Relaxed structures from a DFT study of these cases:
- a 2-atom Ni cluster on Mo(110), with half a layer of O in threefold hollows (2×1)
- a single Ni adatom on Mo(110), with half a layer of O in threefold hollows (2×1)
- a 3-atom Ni cluster on Mo(110), with half a layer of O in threefold hollows (2×1)

They can include metastable forms and reference structures, such as a clean host or a free molecule. Learned potentials proposed many of the starting structures, and made any amorphous part.

A slab (Mo64NiO8), relaxed in r2SCAN+rVV10 with the first 32 atoms held:
73
Lattice="10.8912 0 0 -3.6304 10.2683 0 0 0 26.3" pbc="T T F"
Mo 0.908 1.284 2
Mo 3.63 1.284 2
Mo 6.353 1.284 2
Mo 9.076 1.284 2
Mo 0 3.851 2
Mo 2.723 3.851 2
Mo 5.446 3.851 2
Mo 8.168 3.851 2
Mo -0.908 6.418 2
Mo 1.815 6.418 2
Mo 4.538 6.418 2
Mo 7.261 6.418 2
Mo -1.815 8.985 2
Mo 0.908 8.985 2
Mo 3.63 8.985 2
Mo 6.353 8.985 2
Mo 0 0 4.223
Mo 2.723 0 4.223
Mo 5.446 0 4.223
Mo 8.168 0 4.223
Mo -0.908 2.567 4.223
Mo 1.815 2.567 4.223
Mo 4.538 2.567 4.223
Mo 7.261 2.567 4.223
Mo -1.815 5.134 4.223
Mo 0.908 5.134 4.223
Mo 3.63 5.134 4.223
Mo 6.353 5.134 4.223
Mo -2.723 7.701 4.223
Mo 0 7.701 4.223
Mo 2.723 7.701 4.223
Mo 5.446 7.701 4.223
Mo 3.607 1.296 6.422
Mo 9.052 1.304 6.442
Mo 2.705 3.866 6.426
Mo 1.801 6.436 6.429
Mo 7.242 6.425 6.433
Mo 0.89 8.999 6.42
Mo 6.339 9 6.441
Mo 0.892 1.298 6.485
Mo 6.339 1.277 6.46
Mo -0.005 3.863 6.492
Mo 5.438 3.852 6.485
Mo 8.153 3.866 6.457
Mo -0.896 6.444 6.455
Mo 4.537 6.418 6.482
Mo -1.825 8.996 6.484
Mo 3.629 8.987 6.482
Mo 5.324 0.067 8.614
Mo 10.769 0.12 8.632
Mo 4.419 2.652 8.617
Mo 3.541 5.212 8.63
Mo 9 5.293 8.638
Mo 2.619 7.781 8.626
Mo 8.075 7.757 8.64
Mo 1.818 2.548 8.691
Mo 7.234 2.481 8.711
Mo 9.862 2.645 8.695
Mo 0.93 5.116 8.691
Mo 6.393 5.08 8.729
Mo 0.02 7.686 8.687
Mo 5.472 7.653 8.698
Mo -0.893 10.24 8.695
Mo 4.547 10.228 8.7
O 1.312 0.92 9.812
O 6.708 0.858 9.825
O 5.79 3.433 9.85
O 0.432 3.496 9.833
O 4.948 6.039 9.826
O -0.429 6.092 9.845
O -1.433 8.625 9.811
O 4.035 8.598 9.808
Ni 8.281 3.889 10.392

A slab (Mo64NiO8), relaxed in RPBE with the first 32 atoms held:
73
Lattice="10.8912 0 0 -3.6304 10.2683 0 0 0 26.3" pbc="T T F"
Mo 0.908 1.284 2
Mo 3.63 1.284 2
Mo 6.353 1.284 2
Mo 9.076 1.284 2
Mo 0 3.851 2
Mo 2.723 3.851 2
Mo 5.446 3.851 2
Mo 8.168 3.851 2
Mo -0.908 6.418 2
Mo 1.815 6.418 2
Mo 4.538 6.418 2
Mo 7.261 6.418 2
Mo -1.815 8.985 2
Mo 0.908 8.985 2
Mo 3.63 8.985 2
Mo 6.353 8.985 2
Mo 0 0 4.223
Mo 2.723 0 4.223
Mo 5.446 0 4.223
Mo 8.168 0 4.223
Mo -0.908 2.567 4.223
Mo 1.815 2.567 4.223
Mo 4.538 2.567 4.223
Mo 7.261 2.567 4.223
Mo -1.815 5.134 4.223
Mo 0.908 5.134 4.223
Mo 3.63 5.134 4.223
Mo 6.353 5.134 4.223
Mo -2.723 7.701 4.223
Mo 0 7.701 4.223
Mo 2.723 7.701 4.223
Mo 5.446 7.701 4.223
Mo 0.891 1.297 6.528
Mo 3.604 1.294 6.457
Mo 6.34 1.279 6.503
Mo 9.047 1.306 6.488
Mo -0.005 3.862 6.538
Mo 2.702 3.866 6.463
Mo 5.441 3.852 6.53
Mo 8.151 3.865 6.506
Mo -0.897 6.44 6.497
Mo 1.798 6.437 6.467
Mo 4.538 6.416 6.528
Mo 7.24 6.424 6.477
Mo -1.825 8.993 6.53
Mo 0.888 9.001 6.456
Mo 3.628 8.987 6.527
Mo 6.336 9 6.482
Mo 5.322 0.08 8.687
Mo 10.766 0.121 8.707
Mo 4.412 2.651 8.686
Mo 3.534 5.221 8.704
Mo 8.991 5.286 8.718
Mo 2.616 7.789 8.7
Mo 8.069 7.765 8.717
Mo 7.229 2.506 8.803
Mo 1.811 2.553 8.767
Mo 9.869 2.653 8.782
Mo 0.922 5.122 8.767
Mo 6.377 5.093 8.815
Mo 0.01 7.689 8.762
Mo 5.459 7.666 8.777
Mo -0.906 10.244 8.769
Mo 4.533 10.242 8.779
O 1.314 0.922 9.925
O 6.705 0.868 9.941
O 4.944 6.051 9.944
O -1.431 8.623 9.924
O 4.033 8.607 9.923
O 5.757 3.437 9.956
O 0.446 3.5 9.954
O -0.424 6.096 9.958
Ni 8.346 3.882 10.559

A slab (Mo64Ni2O8), relaxed in r2SCAN+rVV10 with the first 32 atoms held:
74
Lattice="10.8912 0 0 -3.6304 10.2683 0 0 0 26.3" pbc="T T F"
Mo 0.908 1.284 2
Mo 3.63 1.284 2
Mo 6.353 1.284 2
Mo 9.076 1.284 2
Mo 0 3.851 2
Mo 2.723 3.851 2
Mo 5.446 3.851 2
Mo 8.168 3.851 2
Mo -0.908 6.418 2
Mo 1.815 6.418 2
Mo 4.538 6.418 2
Mo 7.261 6.418 2
Mo -1.815 8.985 2
Mo 0.908 8.985 2
Mo 3.63 8.985 2
Mo 6.353 8.985 2
Mo 0 0 4.223
Mo 2.723 0 4.223
Mo 5.446 0 4.223
Mo 8.168 0 4.223
Mo -0.908 2.567 4.223
Mo 1.815 2.567 4.223
Mo 4.538 2.567 4.223
Mo 7.261 2.567 4.223
Mo -1.815 5.134 4.223
Mo 0.908 5.134 4.223
Mo 3.63 5.134 4.223
Mo 6.353 5.134 4.223
Mo -2.723 7.701 4.223
Mo 0 7.701 4.223
Mo 2.723 7.701 4.223
Mo 5.446 7.701 4.223
Mo 9.066 1.302 6.422
Mo 2.705 3.858 6.438
Mo 8.156 3.871 6.415
Mo 7.238 6.429 6.414
Mo 6.327 8.995 6.414
Mo 0.906 1.276 6.48
Mo 3.617 1.291 6.462
Mo 6.368 1.317 6.456
Mo 0.004 3.844 6.478
Mo 5.448 3.878 6.461
Mo -0.917 6.408 6.459
Mo 1.795 6.438 6.45
Mo 4.516 6.435 6.485
Mo -1.831 8.973 6.458
Mo 0.886 9.008 6.469
Mo 3.612 9.002 6.491
Mo 10.798 0.074 8.612
Mo 9.902 2.642 8.62
Mo 4.478 2.71 8.649
Mo 3.522 5.224 8.637
Mo 8.96 5.19 8.611
Mo 8.034 7.772 8.6
Mo 5.399 0.178 8.702
Mo 1.869 2.496 8.731
Mo 7.287 2.574 8.668
Mo 0.929 5.069 8.697
Mo 6.366 5.125 8.684
Mo -0.033 7.58 8.705
Mo 5.439 7.684 8.684
Mo 2.58 7.828 8.702
Mo -0.918 10.155 8.745
Mo 4.551 10.26 8.678
O 0.42 3.447 9.819
O 5.91 3.533 9.84
O -0.545 5.961 9.819
O 4.918 6.062 9.81
O 4.063 8.635 9.832
O 1.264 0.851 9.855
O 6.89 0.988 9.86
O -1.49 8.492 9.861
Ni 3.803 1.257 10.416
Ni 0.852 9.117 10.389

A slab (Mo64Ni2O8), relaxed in RPBE with the first 32 atoms held:
74
Lattice="10.8912 0 0 -3.6304 10.2683 0 0 0 26.3" pbc="T T F"
Mo 0.908 1.284 2
Mo 3.63 1.284 2
Mo 6.353 1.284 2
Mo 9.076 1.284 2
Mo 0 3.851 2
Mo 2.723 3.851 2
Mo 5.446 3.851 2
Mo 8.168 3.851 2
Mo -0.908 6.418 2
Mo 1.815 6.418 2
Mo 4.538 6.418 2
Mo 7.261 6.418 2
Mo -1.815 8.985 2
Mo 0.908 8.985 2
Mo 3.63 8.985 2
Mo 6.353 8.985 2
Mo 0 0 4.223
Mo 2.723 0 4.223
Mo 5.446 0 4.223
Mo 8.168 0 4.223
Mo -0.908 2.567 4.223
Mo 1.815 2.567 4.223
Mo 4.538 2.567 4.223
Mo 7.261 2.567 4.223
Mo -1.815 5.134 4.223
Mo 0.908 5.134 4.223
Mo 3.63 5.134 4.223
Mo 6.353 5.134 4.223
Mo -2.723 7.701 4.223
Mo 0 7.701 4.223
Mo 2.723 7.701 4.223
Mo 5.446 7.701 4.223
Mo 7.235 6.43 6.447
Mo 6.325 8.995 6.45
Mo 0.909 1.276 6.527
Mo 3.616 1.29 6.515
Mo 6.366 1.312 6.503
Mo 9.063 1.303 6.46
Mo 0.004 3.844 6.525
Mo 2.704 3.859 6.484
Mo 5.447 3.876 6.501
Mo 8.154 3.873 6.452
Mo -0.917 6.41 6.503
Mo 1.79 6.441 6.496
Mo 4.513 6.434 6.53
Mo -1.829 8.976 6.506
Mo 0.883 9.01 6.524
Mo 3.611 9.003 6.539
Mo 10.79 0.081 8.682
Mo 7.279 2.575 8.746
Mo 4.471 2.714 8.727
Mo 9.898 2.654 8.694
Mo 3.516 5.233 8.716
Mo 8.957 5.202 8.684
Mo 8.028 7.777 8.669
Mo 5.394 0.18 8.793
Mo 1.854 2.502 8.818
Mo 0.914 5.081 8.779
Mo 6.357 5.127 8.757
Mo -0.045 7.598 8.794
Mo 5.43 7.686 8.759
Mo 2.582 7.828 8.79
Mo 4.547 10.264 8.757
Mo -0.92 10.17 8.852
O 0.419 3.458 9.938
O -0.55 5.968 9.938
O 4.926 6.062 9.925
O 1.236 0.853 9.972
O 6.909 0.995 9.98
O 5.922 3.538 9.954
O -1.524 8.494 9.974
O 4.076 8.64 9.952
Ni 3.833 1.288 10.58
Ni 0.907 9.097 10.553

A slab (Mo64Ni3O8, net moment 1.2 μB), relaxed in r2SCAN+rVV10 with the first 32 atoms held:
75
Lattice="10.8912 0 0 -3.6304 10.2683 0 0 0 26.3" pbc="T T F"
Mo 0.908 1.284 2
Mo 3.63 1.284 2
Mo 6.353 1.284 2
Mo 9.076 1.284 2
Mo 0 3.851 2
Mo 2.723 3.851 2
Mo 5.446 3.851 2
Mo 8.168 3.851 2
Mo -0.908 6.418 2
Mo 1.815 6.418 2
Mo 4.538 6.418 2
Mo 7.261 6.418 2
Mo -1.815 8.985 2
Mo 0.908 8.985 2
Mo 3.63 8.985 2
Mo 6.353 8.985 2
Mo 0 0 4.223
Mo 2.723 0 4.223
Mo 5.446 0 4.223
Mo 8.168 0 4.223
Mo -0.908 2.567 4.223
Mo 1.815 2.567 4.223
Mo 4.538 2.567 4.223
Mo 7.261 2.567 4.223
Mo -1.815 5.134 4.223
Mo 0.908 5.134 4.223
Mo 3.63 5.134 4.223
Mo 6.353 5.134 4.223
Mo -2.723 7.701 4.223
Mo 0 7.701 4.223
Mo 2.723 7.701 4.223
Mo 5.446 7.701 4.223
Mo 9.065 1.29 6.433
Mo 8.155 3.841 6.42
Mo 2.687 3.865 6.449
Mo 7.249 6.43 6.413
Mo 0.896 9.003 6.418
Mo 6.336 9.007 6.431
Mo 0.891 1.298 6.494
Mo 3.62 1.306 6.455
Mo 6.346 1.271 6.469
Mo 5.441 3.842 6.465
Mo -0.015 3.859 6.485
Mo -0.91 6.432 6.455
Mo 1.816 6.423 6.455
Mo 4.526 6.433 6.484
Mo -1.828 9.008 6.469
Mo 3.622 8.996 6.478
Mo 5.362 0.043 8.638
Mo 10.787 0.078 8.636
Mo 6.359 5.123 8.635
Mo 8.986 5.168 8.611
Mo 8.079 7.733 8.626
Mo -0.02 7.762 8.573
Mo 2.735 0 8.692
Mo 7.285 2.476 8.681
Mo 1.862 2.555 8.712
Mo 9.88 2.638 8.67
Mo 4.446 2.711 8.653
Mo 3.598 5.15 8.658
Mo 5.47 7.664 8.675
Mo 2.557 7.791 8.7
Mo 4.554 10.214 8.696
Mo 0.888 5.222 8.752
O 1.318 0.901 9.815
O 6.718 0.871 9.826
O 5.023 6.035 9.815
O 4.091 8.612 9.827
O 5.988 3.482 9.911
O 2.327 6.104 9.873
O -1.363 8.555 9.902
O 0.611 3.479 9.979
Ni 7.773 4.175 10.527
Ni -1.336 6.647 10.456
Ni -0.849 4.396 10.635

A slab (Mo64Ni3O8), relaxed in RPBE with the first 32 atoms held:
75
Lattice="10.8912 0 0 -3.6304 10.2683 0 0 0 26.3" pbc="T T F"
Mo 0.908 1.284 2
Mo 3.63 1.284 2
Mo 6.353 1.284 2
Mo 9.076 1.284 2
Mo 0 3.851 2
Mo 2.723 3.851 2
Mo 5.446 3.851 2
Mo 8.168 3.851 2
Mo -0.908 6.418 2
Mo 1.815 6.418 2
Mo 4.538 6.418 2
Mo 7.261 6.418 2
Mo -1.815 8.985 2
Mo 0.908 8.985 2
Mo 3.63 8.985 2
Mo 6.353 8.985 2
Mo 0 0 4.223
Mo 2.723 0 4.223
Mo 5.446 0 4.223
Mo 8.168 0 4.223
Mo -0.908 2.567 4.223
Mo 1.815 2.567 4.223
Mo 4.538 2.567 4.223
Mo 7.261 2.567 4.223
Mo -1.815 5.134 4.223
Mo 0.908 5.134 4.223
Mo 3.63 5.134 4.223
Mo 6.353 5.134 4.223
Mo -2.723 7.701 4.223
Mo 0 7.701 4.223
Mo 2.723 7.701 4.223
Mo 5.446 7.701 4.223
Mo 0.891 1.295 6.536
Mo 3.615 1.304 6.497
Mo 6.347 1.272 6.517
Mo 9.06 1.292 6.471
Mo 5.439 3.841 6.508
Mo 8.154 3.844 6.461
Mo -0.015 3.858 6.523
Mo 2.685 3.868 6.489
Mo -0.911 6.428 6.503
Mo 1.815 6.427 6.496
Mo 4.527 6.431 6.525
Mo 7.25 6.427 6.453
Mo -1.827 9.004 6.51
Mo 0.893 9.001 6.465
Mo 3.622 8.997 6.522
Mo 6.334 9.006 6.466
Mo 5.356 0.055 8.713
Mo 10.785 0.073 8.702
Mo 9.884 2.635 8.728
Mo 4.438 2.707 8.722
Mo 6.351 5.125 8.711
Mo 3.592 5.167 8.737
Mo 8.988 5.152 8.701
Mo 5.457 7.671 8.745
Mo 8.073 7.736 8.695
Mo -0.033 7.752 8.666
Mo 2.723 -0.001 8.764
Mo 7.283 2.494 8.772
Mo 1.857 2.561 8.791
Mo 0.884 5.211 8.829
Mo 2.553 7.788 8.778
Mo 4.54 10.22 8.77
O 1.32 0.896 9.922
O 6.721 0.876 9.94
O 5.029 6.045 9.923
O 4.095 8.619 9.94
O 5.978 3.492 10.025
O 2.313 6.104 9.99
O -1.375 8.537 10.022
O 0.665 3.493 10.115
Ni -1.471 6.634 10.617
Ni 7.734 4.274 10.693
Ni -0.841 4.367 10.771
